Within rev-vdW-DF2, F6Ge4S (No. 146) is found to have an electron effective mass of 0.93 electron masses.